[r2SCAN] Zr2W4Al3C3 (C2/c): elastic modulus c46 = 2.7 GPa
[r2SCAN] ZnNbO₃F (C2/m): elastic modulus c46 = -14.4 GPa
[r2SCAN+rVV10] RbSb₂Se₄ (P1̄): elastic modulus c11 = 30.4 GPa, elastic modulus c12 = 13.0 GPa, elastic modulus c13 = 16.5 GPa, elastic modulus c22 = 53.3 GPa, elastic modulus c23 = 18.1 GPa, elastic modulus c33 = 37.4 GPa
[r2SCAN+rVV10] AgBSe2 (P21): elastic modulus c46 = 1.6 GPa
[r2SCAN+U] Ba₄YFe₃O₁₂ (P1̄): elastic modulus c44 = 43.2 GPa, elastic modulus c55 = 5.2 GPa, elastic modulus c66 = 58.6 GPa, elastic modulus c14 = 14.3 GPa, elastic modulus c15 = -2.1 GPa, elastic modulus c16 = 0.3 GPa
[r2SCAN] Nb₃WMo (C2/m): elastic modulus c44 = 75.6 GPa, elastic modulus c55 = 90.8 GPa, elastic modulus c66 = 84.5 GPa, elastic modulus c15 = 10.9 GPa, elastic modulus c25 = -28.0 GPa, elastic modulus c35 = 13.3 GPa
[r2SCAN] Ti₃Mn₈In (Cm): elastic modulus c44 = 63.5 GPa, elastic modulus c55 = 68.5 GPa, elastic modulus c66 = 77.8 GPa, elastic modulus c15 = -5.2 GPa, elastic modulus c25 = 0.9 GPa, elastic modulus c35 = 3.7 GPa
[r2SCAN+rVV10] Sr₂Sb₂S₅ (P2₁/c): elastic modulus c46 = -1.8 GPa
[r2SCAN] FeNi₃ (Pmmm): elastic modulus c44 = 143 GPa, elastic modulus c55 = 52.5 GPa, elastic modulus c66 = 135 GPa
[r2SCAN] Y₂Ni₃Cu₄ (Fmmm) (remark: elastically unstable): elastic modulus c44 = 54.9 GPa, elastic modulus c55 = -51.6 GPa, elastic modulus c66 = 56.6 GPa
[r2SCAN+U] SrFe₂(SeO₃)₄ (P2/m): elastic modulus c11 = 81.2 GPa, elastic modulus c12 = 27.2 GPa, elastic modulus c13 = 27.1 GPa, elastic modulus c22 = 179 GPa, elastic modulus c23 = 28.4 GPa, elastic modulus c33 = 83.2 GPa
[r2SCAN+rVV10] Zr2TiTe6 (C2/m): elastic modulus c44 = 22.3 GPa, elastic modulus c55 = 16.2 GPa, elastic modulus c66 = 21.9 GPa, elastic modulus c15 = 3.3 GPa, elastic modulus c25 = 4.6 GPa, elastic modulus c35 = 11.4 GPa
[r2SCAN] CaPd₅Si₂ (Immm): elastic modulus c11 = 164 GPa, elastic modulus c12 = 96.5 GPa, elastic modulus c13 = 97.6 GPa, elastic modulus c22 = 238 GPa, elastic modulus c23 = 107 GPa, elastic modulus c33 = 163 GPa
[r2SCAN] LaSbF₈ (P2₁/m): elastic modulus c11 = 36.9 GPa, elastic modulus c12 = 21.2 GPa, elastic modulus c13 = 24.2 GPa, elastic modulus c22 = 59.8 GPa, elastic modulus c23 = 25.8 GPa, elastic modulus c33 = 65.4 GPa
[r2SCAN] Ta₄Mn (I4/m): elastic modulus c11 = 300 GPa, elastic modulus c12 = 174 GPa, elastic modulus c13 = 170 GPa, elastic modulus c33 = 329 GPa, elastic modulus c44 = 69.0 GPa, elastic modulus c66 = 69.1 GPa
[r2SCAN+rVV10] Sr₃SbP (P2₁/c): elastic modulus c46 = 3.0 GPa
[r2SCAN+rVV10] C₁₁H₆ClMnO₄S (P1̄): elastic modulus c24 = 0.5 GPa, elastic modulus c25 = 0.2 GPa, elastic modulus c26 = 1.1 GPa, elastic modulus c34 = 6.3 GPa, elastic modulus c35 = -1.9 GPa, elastic modulus c36 = 1.6 GPa
[r2SCAN] Sc₆MnAl₂ (P6̄2m): elastic modulus c11 = 116 GPa, elastic modulus c12 = 42.9 GPa, elastic modulus c13 = 52.8 GPa, elastic modulus c33 = 78.5 GPa, elastic modulus c44 = 47.0 GPa
[r2SCAN+U] FeB₄O₇ (P2₁/m): elastic modulus c46 = 16.6 GPa
[r2SCAN] Hf6VAs2 (P-62m): elastic modulus c11 = 198 GPa, elastic modulus c12 = 126 GPa, elastic modulus c13 = 99.5 GPa, elastic modulus c33 = 168 GPa, elastic modulus c44 = 94.6 GPa
[r2SCAN] ordered Ba₀.₅Sr₀.₅O₂ (C2/m): elastic modulus c46 = -3.2 GPa
[r2SCAN] Mg₆In₅Al (Immm): elastic modulus c44 = 17.0 GPa, elastic modulus c55 = 23.2 GPa, elastic modulus c66 = 17.9 GPa
[r2SCAN] NaY(PO₄)F (C2/m): elastic modulus c46 = -16.9 GPa
[r2SCAN] Zr6FeCu (I4/mmm): elastic modulus c11 = 159 GPa, elastic modulus c12 = 88.9 GPa, elastic modulus c13 = 79.3 GPa, elastic modulus c33 = 145 GPa, elastic modulus c44 = 52.8 GPa, elastic modulus c66 = 57.5 GPa